Calculated properties

crystal & system & functional & remark & infrared intensity gained (per cell, as that of one line of the same height) [km/mol] \\
\hline
hydroxyl-terminated monoclinic HfO2(-111) with 2.3 terminal and 2.3 bridged OH per nm² & gain peak (mostly the bend of CH bonded to two C and Hf; the 4th highest in wavenumber of 4 such) in the infrared difference spectrum (after less before, reacting groups only, field normal to the surface, 20 cm-1 line width) of the step O-H* + HfCp2Cl2 → O-Hf(C5H5)2Cl* + HCl, cell area 1.3 nm² & r²SCAN+rVV10 & not checked against measurements; other bonds also changed, which the equation doesn't show; the product may have lower forms & 12 \\
bare rhodium (111) substrate & gain peak (mostly the C-H stretch of CH3 bonded to N; the lower in wavenumber of 2 such) in the infrared difference spectrum (after less before, reacting groups only, field normal to the surface, 20 cm-1 line width) of the step SiMe3(NMe2) → SiMe3* + NMe2*, cell area 1.0 nm² & r²SCAN+rVV10 & not checked against measurements; the product may have lower forms & 1.6 \\
H-saturated Si0.5Ge0.5(100)-(2×1) with one H per dimerized surface atom & gain peak (mostly the symmetric C-H stretch of CH2 bonded to C and N) in the infrared difference spectrum (after less before, reacting groups only, field normal to the surface, 20 cm-1 line width) of the step Si-H* + Hf(NEtMe)4 → Si-Hf(NEtMe)3* + HNEtMe, cell area 1.2 nm² & r²SCAN+rVV10 & not checked against measurements; one random arrangement of the alloy; the product may have lower forms & 16 \\
amorphous InGaZnO4 with 6.9 OH/nm² & gain peak (mostly the bend of OH bonded to Ga and In) in the infrared difference spectrum (after less before, reacting groups only, field normal to the surface, 20 cm-1 line width) of the step O-MoO2Cl* + H2O → O-MoO2(OH)* + HCl (earlier: MoO2Cl2 binds at O-H and loses Cl as HCl), cell area 1.2 nm² & r²SCAN+rVV10 & not checked against measurements; one small patch, and a learned potential made the glass; the product may have lower forms & 1.2 \\
bare Mo(110) & gain peak (mostly the antisymmetric N-H stretch of NH2 bonded to two Mo) in the infrared difference spectrum (after less before, reacting groups only, field normal to the surface, 20 cm-1 line width) of the step N2H4 → NH2* + NH2* (N2H4 dissociates at its N-N bond), 1.1 nm² cell & r²SCAN+rVV10 & not checked against measurements; the product may have lower forms & 1.0 \\
hydroxylated (101) face of α-cristobalite SiO2 with 4.9 OH nm⁻² present as single silanols & gain peak (mostly the antisymmetric deformation of CH3 bonded to C) in the infrared difference spectrum (after less before, reacting groups only, field normal to the surface, 20 cm-1 line width) of the step O-H* + Hf(OEt)4 → O-Hf(OEt)3* + EtOH, cell area 1.6 nm² & r²SCAN+rVV10 & not checked against measurements; the product may have lower forms & 4.9 \\
bare Al(111) & gain peak (mostly the symmetric C-H stretch of CH3 bonded to C) in the infrared difference spectrum (after less before, reacting groups only, field normal to the surface, 20 cm-1 line width) of the step Ru(dmbd)(CO)3 → Ru(dmbd)(CO)2* + CO* (dmbd = 2,3-dimethylbutadiene), 1.1 nm² cell & r²SCAN+rVV10 & not checked against measurements; the product may have lower forms & 6.3 \\
bare iridium (111) substrate & gain peak (mostly the antisymmetric C-H stretch of CH3 bonded to Si) in the infrared difference spectrum (after less before, reacting groups only, field normal to the surface, 20 cm-1 line width) of the step SiHMe3 → SiMe3* + H*, cell area 1.0 nm² & r²SCAN+rVV10 & not checked against measurements; the product may have lower forms & 25 \\